Calculated properties

Calculations on an O interstitial adjacent to a Mo-on-In substitution in bixbyite In2O3 (charge 0, spin 1/2, on the In site with 6 O at a mean 2.19 Å, about C1 symmetry, nucleus: In with 6 O at 2.12 to 2.22 Å, 3.32 Å from the atom with the most spin) with PBEsol on HSE06 geometries (remark: the isotropic part lacks core polarization) yield an A_iso(¹¹⁵In) of 117 MHz and an anisotropic ¹¹⁵In hyperfine interaction constant b (A∥ = a + 2b) of 1.91 MHz.